HSE06 on r2SCAN geometries gives a Zn atom (bonded to 4 O; to 3 O without the defect; 2.62 Å from the defect) at an O vacancy (charge +2; the missing O was bonded to 1 Ga and 2 Zn; nearest metals Zn at 1.9 Å, Ga at 2.1 Å, Zn at 2.6 Å, Zn at 2.8 Å and Zn at 3.3 Å) in a-InGaZnO4 (remark: such values missed their lab check; a learned potential made the glass) a ⁶⁷Zn quadrupolar coupling constant C_Q of -31.4 MHz.